First-principles data

We ran TPSS on W$_{2}$Re intermetallic [No. 69] (+2% biaxial strain in the (001) plane) and found that its density of states within about 0.2 eV of the Fermi level is 0.771 states/eV per atom and its mean Fermi velocity is 6.540 10⁵ m/s.
When MoSiC$_{2}$ [No. 156] is calculated with r2SCAN, the bulk modulus is 230 GPa.
When an ultrathin sheet of gallium selenide (GaSe) (on the lattice of GaS) is calculated with rSCAN, the electron affinity is 3.6 eV.
We ran HSE06 on YInH6O6 [P-6] and found that its theoretical band gap is 4.8 eV.
We ran PBEsol on HfNi$_{3}$ intermetallic [No. 166] and found that its density of states within about 0.4 eV of the Fermi level is 0.263 states/eV per atom.
We ran PBEsol on scandium yttrium aluminum nitride (ScYAl$_{2}$N$_{4}$) [No. 10] (-3% biaxial strain in the (010) plane) and found that its lattice constant a is 5.161 Å, its lattice constant b is 3.177 Å, its lattice constant c is 5.238 Å, its density is 5.007 g/cm³, its mean distance to the nearest neighbour is 2.082 Å and its shortest distance from N to its first shell of neighbours is 2.002 Å.
We ran PBEsol on magnesium indium aluminum oxide (MgInAlO$_{4}$) [No. 160] and found that its lowest optical phonon at the zone centre (negative if imaginary) is 121.5 cm⁻¹.
When niobium hydride (NbH) [No. 139] (+0.75% biaxial strain in the (001) plane) is calculated with r2SCAN, the lowest optical phonon at the zone centre (negative if imaginary) is -388.8 cm⁻¹.
When TaW intermetallic [No. 65] is calculated with PBE, the bulk modulus is 245 GPa.
When Mo₃ReS₈ [Pmm2] (uniaxial strain ε = -1.5% along [100]) is calculated with PBE+D3(BJ), the density of states within about 0.4 eV of the Fermi level is 0.229 states/eV per atom, the energy relative to the unstrained cell is 2.435 meV/atom and the uniaxial stress, positive in tension is -2.961 GPa.
We ran PET-OMat-S+D3(BJ) (machine-learned potential) on I-AuBr [No. 141] (+1% biaxial strain in the (110) plane) and found that its energy relative to the unstrained cell is 0.223 meV/atom and its mean in-plane stress, positive in tension is 0.125 GPa.
We ran r2SCAN on ordered CuS$_{0.5}$Te$_{0.5}$ [No. 156] and found that its density is 5.765 g/cm³, its mean distance to the nearest neighbour is 2.331 Å, its lattice constant a is 3.789 Å, its lattice constant c is 13.29 Å and its mean distance from the Cu site to its 4 nearest neighbours is 2.395 Å.
When Al₂YLuO₆ [R32, no. 155] is calculated with PBE, the lattice constant a is 5.279 Å, the lattice constant c is 12.68 Å, the density is 6.734 g/cm³, the mean distance to the nearest neighbour is 1.964 Å, the shortest distance from Lu to its first shell of neighbours is 2.183 Å and the longest distance from Lu to its first shell of neighbours is 2.183 Å.
When Li2VTe2 [P-4m2] is calculated with r2SCAN, the density of states within about 0.2 eV of the Fermi level is 0.333 states/eV per atom, the spin polarisation near the Fermi level is 100 % and the largest spin moment on one atom is 2.539 μB.
We ran MACE-MPA-0 (machine-learned potential) on 8H-SiC (-0.8% biaxial strain in the (0001) plane) and found that its energy relative to the unstrained cell is 2.427 meV/atom and its mean in-plane stress, positive in tension is -4.658 GPa.
We ran PET-OMat-S (machine-learned potential) on scandium indium nitride (Sc$_{5}$In$_{2}$N$_{7}$) [No. 139] (-1.5% biaxial strain in the (001) plane) and found that its volume is 12 Å³/atom.
We ran PBEsol on TaGeSi [No. 43] (+1% uniaxial strain along [100]) and found that its density of states within about 0.2 eV of the Fermi level is 0.351 states/eV per atom, its energy relative to the unstrained cell is 1.520 meV/atom and its uniaxial stress, positive in tension is 3.130 GPa.
When cadmium manganese telluride (CdMn$_{3}$Te$_{4}$) [No. 164] (at 1.5 GPa) is calculated with PBEsol, the largest spin moment on one atom is 4.308 μB.
We ran r2SCAN on La$_{2}$Si$_{2}$O$_{7}$ [No. 11] (+1.5% biaxial strain in the (001) plane) (remark: without LO-TO splitting) and found that its highest zone-center phonon frequency is 1011 cm-1.
When barium tin titanium oxide (Ba$_{2}$SnTiO$_{6}$) [No. 123] (at 6 GPa) is calculated with PET-MAD-S 1.6+D3(BJ) (machine-learned potential), the volume is 13 Å³/atom.
When Hf$_{2}$GeSiO$_{8}$ [No. 156] (on the lattice of W2GeSiO8) is calculated with PBEsol, the mean distance to the nearest neighbour is 1.728 Å and the mean distance from the Hf site to its 4 nearest neighbours is 1.880 Å.
When an ultrathin sheet of HfNbSe$_{2}$Te$_{2}$ is calculated with PBE (remark: doubtful), the work function is 4.5 eV.
When WCu intermetallic [No. 123] (-3% biaxial strain in the (001) plane) is calculated with PBE (remark: doubtful), the energy relative to the unstrained cell is 24.43 meV/atom and the mean in-plane stress, positive in tension is -9.857 GPa.
We ran rigid-ion Morse (force field) on ZrSi$_{3}$O$_{8}$ [No. 42] (+3% biaxial strain in the (100) plane) and found that its volume is 22 Å³/atom.